Simulation summary

A (100) slab of Al4InP5 (space group I-4) (17.5 Å thick) was studied in HISS, where its calculated band gap E_g equals 1.60 eV.